crystal	system	functional	remark	quadrupole coupling C_Q of ¹⁷O [MHz]
amorphous InGaZnO₄ generated with a cooling rate of 270 K/ps	O atom (bonded to 2 In, 1 Ga and 1 Zn at 1.84 to 2.30 Å), quenched sample no. 2, free of defects	LAK on r2SCAN geometries	such values missed their lab check; a learned potential made the glass	-2.94